{"compound": "Cu2MgSnTe4", "space_group": "P-42m", "method": "r²SCAN+rVV10", "mean on site force constant (Cu) [N/m]": 65, "mean on site force constant (Mg) [N/m]": 87, "mean on site force constant (Sn) [N/m]": 133, "mean on site force constant (Te) [N/m]": 113}
{"compound": "Co7Ir", "space_group": "Fm-3m", "method": "DFT (r2SCAN)", "mean on site force constant (Co) [N/m]": 148, "mean on site force constant (Ir) [N/m]": 257}
{"compound": "ZnSeO3·H2O", "space_group": "P21/c", "method": "r²SCAN+rVV10", "mean on site force constant (Zn) [N/m]": 142, "mean on site force constant (H) [N/m]": 266, "mean on site force constant (Se) [N/m]": 545, "mean on site force constant (O) [N/m]": 311}
{"compound": "GeI2", "space_group": "P63mc", "method": "r²SCAN+rVV10", "mean on site force constant (Ge) [N/m]": 48, "mean on site force constant (I) [N/m]": 47}
{"compound": "Rb2AgHg2Cl8", "space_group": "C2/m", "method": "r²SCAN+rVV10", "mean on site force constant (Rb) [N/m]": 30, "mean on site force constant (Ag) [N/m]": 138, "mean on site force constant (Hg) [N/m]": 133, "mean on site force constant (Cl) [N/m]": 66}
{"compound": "pirquitasite (AZTS)", "space_group": "I-4", "method": "DFT (r2SCAN)", "mean on site force constant (Ag) [N/m]": 44, "mean on site force constant (Zn) [N/m]": 102, "mean on site force constant (Sn) [N/m]": 219, "mean on site force constant (S) [N/m]": 132}
{"compound": "Sr2MnWO6", "space_group": "P21/c", "method": "r²SCAN+U", "mean on site force constant (Sr) [N/m]": 105, "mean on site force constant (Mn) [N/m]": 142, "mean on site force constant (W) [N/m]": 609, "mean on site force constant (O) [N/m]": 191}
{"compound": "Nd2SiO4Se", "space_group": "Pbcm", "method": "DFT (r2SCAN)", "mean on site force constant (Nd) [N/m]": 185, "mean on site force constant (Si) [N/m]": 717, "mean on site force constant (O) [N/m]": 272, "mean on site force constant (Se) [N/m]": 86}
{"compound": "La(CN2)F", "space_group": "Cmcm", "method": "DFT (r2SCAN)", "mean on site force constant (La) [N/m]": 165, "mean on site force constant (C) [N/m]": 899, "mean on site force constant (N) [N/m]": 506, "mean on site force constant (F) [N/m]": 54}
{"compound": "La2MnO6", "space_group": "C2/c", "method": "r²SCAN+U", "mean on site force constant (La) [N/m]": 176, "mean on site force constant (Mn) [N/m]": 870, "mean on site force constant (O) [N/m]": 202}
{"compound": "K2Zn4Mn2Si4O15", "space_group": "Imm2", "method": "r²SCAN+U", "mean on site force constant (K) [N/m]": 49, "mean on site force constant (Zn) [N/m]": 175, "mean on site force constant (Mn) [N/m]": 183, "mean on site force constant (Si) [N/m]": 735, "mean on site force constant (O) [N/m]": 296}
{"compound": "HfTi2Ni3PdAs4", "space_group": "Pm", "method": "DFT (r2SCAN)", "mean on site force constant (Hf) [N/m]": 178, "mean on site force constant (Ti) [N/m]": 145, "mean on site force constant (Ni) [N/m]": 126, "mean on site force constant (Pd) [N/m]": 133, "mean on site force constant (As) [N/m]": 190}
{"compound": "LaNi4B", "space_group": "P6/mmm", "method": "DFT (r2SCAN)", "mean on site force constant (La) [N/m]": 114, "mean on site force constant (Ni) [N/m]": 129, "mean on site force constant (B) [N/m]": 174}
{"compound": "lead hafnium oxide (PbHfO3)", "space_group": "Pbam", "method": "DFT (r2SCAN)", "mean on site force constant (Pb) [N/m]": 92, "mean on site force constant (Hf) [N/m]": 337, "mean on site force constant (O) [N/m]": 165}
{"compound": "GdRh3C", "space_group": "Pm-3m", "method": "DFT (r2SCAN)", "mean on site force constant (Gd) [N/m]": 136, "mean on site force constant (Rh) [N/m]": 123, "mean on site force constant (C) [N/m]": 151}
{"compound": "Mg2FeTaO6", "space_group": "R3", "method": "r²SCAN+U", "mean on site force constant (Mg) [N/m]": 168, "mean on site force constant (Fe) [N/m]": 248, "mean on site force constant (Ta) [N/m]": 531, "mean on site force constant (O) [N/m]": 220}